Simulation summary

At the PBE level, hexagonal GaCuS₂ in P6₃/mmc, #194 shows a direction-averaged hole mass mh (harmonic mean) of 0.654 mₑ. As measured, GaCuS2 (chalcopyrite, I-42d) has a hole mass of 0.69 m_e. According to r²SCAN+rVV10, rhombohedral B₂Te₃ in R3̄c, #167 has a direction-averaged hole mass mh (harmonic mean) of 0.345 mₑ. According to r²SCAN+rVV10, scheelite-type YAsO₄ has a direction-averaged hole mass mh (harmonic mean) of 1.809 mₑ. At the GFN1-xTB (tight binding) level, a 2D sheet of ordered WSe₁.₅S₀.₅ (+4.8% biaxial strain in its plane) shows a direction-averaged hole mass mh (harmonic mean) of 1.002 mₑ, an energy relative to the unstrained structure of 51.52 meV/atom and a mean in-plane 2D stress (positive = tensile) of 5.102 N/m. According to PBE+D3(BJ), monoclinic ordered W₀.₅Mo₀.₅S₁.₅Se₀.₅ in Cm, #8 (+0.75% biaxial strain in the (100) plane) has a direction-averaged hole mass mh (harmonic mean) of 0.708 mₑ, an energy relative to the unstrained structure of 1.566 meV/atom and a mean in-plane stress σ∥ (positive = tensile) of 1.982 GPa. According to vdW-DF-cx, rhombohedral BaTiO3 in R3m (-2.4% biaxial strain in the (0001) plane) has a direction-averaged hole mass mh (harmonic mean) of 1.144 mₑ, an energy relative to the unstrained structure of 17.11 meV/atom and a mean in-plane stress σ∥ (positive = tensile) of -9.502 GPa. At the SCAN level, defect chalcopyrite Ga₂ZnS₄ (+2% biaxial strain in the (001) plane, other dimensions held) shows a direction-averaged hole mass mh (harmonic mean) of 0.507 mₑ. According to PBEsol, orthorhombic NiMnF₄ in Cmmm, #65 (-1% biaxial strain in the (001) plane) (remark: doubtful) has a direction-averaged hole mass mh (harmonic mean) of 2.688 mₑ. According to LDA, Y2ScInN4 in I-4m2 has a direction-averaged hole mass mh (harmonic mean) of 0.409 mₑ. According to PBEsol, tetragonal SnTi₂PbO₆ in P4/mmm, #123 (at 1.5 GPa) has a direction-averaged hole mass mh (harmonic mean) of 0.384 mₑ. At the PBEsol level, triclinic ordered Mg₀.₂₅Cd₀.₅Zn₀.₂₅Se in P1, #1 shows a direction-averaged hole mass mh (harmonic mean) of 0.247 mₑ and a total-energy difference E − E(ordered Amm2) of 2.280 meV/atom. At the r²SCAN+rVV10 level, monoclinic ordered ThNBr₀.₅Cl₀.₅ in P2₁/m, #11 (+3% biaxial strain in the (001) plane, other dimensions held) (remark: doubtful) shows a direction-averaged hole mass mh (harmonic mean) of 1.137 mₑ.